pristine Ru(0001), reaction C6H13S* → C6H13* + S* at a full inhibitor layer of hexanethiol (bound by HexSH → C6H13S* + ½ H2; 5.7 per nm²), simulation cell cross-section 1.57 nm² | RPBE//r²SCAN+rVV10 (remark: r2SCAN+rVV10 missed its lab check on layers' densities and losses; the products may lie far above their lowest places) | reaction energy (to the adsorbed products) 0.68 eV
formation of surface-bound Al(N(CH₃)₂)Cl and N(CH₃)₂ species from adsorbed Al(N(CH₃)₂)2Cl on the (110) face of RhAl terminated by aluminum and rhodium | RPBE//rev-vdW-DF2 (remark: this method puts whole depositions too far uphill) | reaction energy (each species adsorbed separately) 0.14 eV
Pt(111) with its terrace covered by 0.9 F per nm², etch step *PtF3 + *F → PtF4(g) (the Pt is an adatom, and takes F from the terrace), 1.07 nm^2 surface supercell | r²SCAN+rVV10 (remark: not checked against measurements; its electronic state is in doubt) | reaction energy (to the adsorbed products, before desorption) -0.11 eV
AlHF₂* → AlF₂* + H* on Al/Ir-terminated IrAl(110) | rev-vdW-DF2 (remark: this method puts whole depositions too far uphill; a bond is so stretched that an adsorbate may be little more than its pieces) | reaction energy (each species adsorbed separately) 0.03 eV
the reaction MoOBr4* → MoOBr3* + Br* on Si-terminated hexagonal MoSi2(10-11) | r²SCAN+rVV10//rev-vdW-DF2 (remark: this method puts whole depositions too far uphill; the surface itself rearranges) | reaction energy (each species adsorbed separately) -0.98 eV
Cl elimination from adsorbed cyclo[CH(SiCl₂)CHCHCHCH] to adsorbed cyclo[CH(SiCl)CHCHCHCH] plus adsorbed Cl on the Si-terminated CoSi₂(111) surface | rev-vdW-DF2 (remark: not checked against measurements) | reaction energy (each species adsorbed separately) 0.08 eV
elementary step MoO₂Cl₂* → MoOCl₂* + O* on O-covered Mo(110) with 6.2 preadsorbed O atoms per nm², cell cross-section 1.12 nm^2 | r²SCAN+rVV10//rev-vdW-DF2 (remark: this method puts whole depositions too far uphill; the layer rearranges into a higher form than its reference, and a lower one may exist; an adsorbed state may be short-lived; it may split as it lands) | reaction energy (each species adsorbed separately) 0.04 eV
bond scission of adsorbed CH₂C(O)CHNCH that gives CH₂C(O)CHNC* and H* on copper (111) | r²SCAN+rVV10//rev-vdW-DF2 (remark: not checked against measurements) | reaction energy (each species adsorbed separately) -0.04 eV
surface decomposition of NbBr₄* to NbBr₃* + Br* on the Si termination of NbSi₂(101̄2) | optB88-vdW//rev-vdW-DF2 (remark: this method puts whole depositions too far uphill; the surface itself rearranges) | reaction energy (each species adsorbed separately) -0.65 eV
OH-terminated amorphous Al₂O₃ (7.2 OH nm⁻²), reaction O-H* + HfCl4 → O-HfCl3* + HCl at a full inhibitor layer of aniline (bound by aniline + OH* → C6H6N* + H2O; 4.5 per nm²), less one molecule per cell,, simulation cell cross-section 1.11 nm² | r²SCAN+rVV10 (remark: not checked against measurements; one patch of a glass that a learned potential made; the slab has a lower form) | reaction energy (from the separated reactants to the separated products) -0.68 eV
amorphous SiO₂ with a surface OH concentration of 4.1 per nm², reaction O-H* + O-MoCl4* → (O)2MoCl3* + HCl (later ligand exchange; following O-H* + MoCl5 → O-MoCl4* + HCl; the grafted Mo is bonded to one O and one OH of the surface), periodic surface cell, 1.45 nm² | HSE06-D3(BJ)//r²SCAN+rVV10 with a ωB97M-V cluster correction (remark: not checked against measurements; one patch of a glass that a learned potential made) | reaction energy (to the separated products) 0.84 eV | reaction energy (to the adsorbed products, before desorption) 0.62 eV | desorption energy of the gaseous product 0.23 eV
(111) surface of silicon with one Br atop every top-layer Si atom, etch step (*Si)2SiBr2 + HBr(g) → (*Si)SiBr3 + *SiH (HBr breaking the Si-Si back bond; once the site has reacted with 1 HBr), 1.15 nm^2 surface supercell | RPBE//r²SCAN+rVV10 (remark: not checked against measurements; includes the strain of a crowded layer; other bonds change too) | reaction energy (from the separated reactants to the product) -2.16 eV